1. hexagonal YCoSn [P-62m]: r²SCAN ΔHf -0.43 eV atom⁻¹